Calculated properties

Formula  Space group  System  Functional  Remark  Result
Bi2Se3 (bismuth(III) selenide)  -  ultrathin sheet  PBEsol+D3(BJ)  -  EA 5.23 eV
Ge3Si  P63mc  (10-10) surface, 3.5 Å film, hydrogen-capped  DFT-PBE  -  ionisation energy 4.92 eV
ordered Sc0.6In0.4N  C2/m  neutral In on the Sc site (site 2 of 2), 30-atom supercell, referenced to the pure elements  DFT-r2SCAN  doubtful: it includes the strain energy of another functional's geometry  E_f 4.62 eV
C54 TiSi2  Fddd  (010) surface, 8.2 Å film  DFT-PBE  -  density of states within about 0.2 eV of the Fermi energy 0.542 states/eV per atom